Calculated properties

At the r2SCAN meta-GGA level, a neutral At vacancy in Sr2CuO2At [R-3m] (42-atom cell, from the pure elements) shows a formation enthalpy of 3.56 eV.

At the DFT (PBEsol) level, Ti₃Fe₂Ru₄Si₃ [Imm2, No. 44] shows a polycrystalline transverse sound velocity of 4.127 km/s and a Debye temperature (elastic) of 589.1 K.

According to r2SCAN meta-GGA, the neutral point defect V(Cs) (10-fold site) in Cs₃MnCl₅ [I4/mcm, No. 140] (36-atom cell, from the pure elements) has a formation enthalpy of 4.96 eV.

At the HSE12s level, Ti₅Pd [P4/mmm, No. 123] shows an electronic DOS in a window of about ±0.2 eV centered on the Fermi energy of 0.720 states/eV per atom.

According to r2SCAN meta-GGA, the point defect Li(Pd) (site 6 of 7) in Pd₁₃B₂ [P1̄, No. 2] (1 in 26) has an electronic DOS in a window of about ±0.4 eV centered on the Fermi energy of 0.788 states/eV per atom.

At the r2SCAN meta-GGA level, the neutral point defect Y(In) (site 1 of 2) in YSc₃In₂N₆ [P3m1, No. 156] (48-atom cell) shows a calculated largest eigenvalue gap in the neighborhood of the Fermi level of 0.950 eV and a calculated energy gap between occupied and unoccupied states of 0.950 eV.

According to r2SCAN meta-GGA, the neutral point defect Cu(Pd) (site 1 of 5) in MnPd₁₄Cu [P4/mmm, No. 123] (32-atom cell) has an electronic DOS in a window of about ±0.4 eV centered on the Fermi energy of 1.096 states/eV per atom, a spin polarization near the Fermi level of -14.84 %, a M_tot per cell of 15.69 Bohr magnetons and a maximum site-projected spin moment of 4.263 Bohr magnetons.

At the DFT-LDA level, the (100) facet of NiBi [Cmcm, No. 63] (9.2 Å film) (remark: doubtful: it includes the strain energy of another functional's geometry) shows a specific surface energy of 0.98 J/m².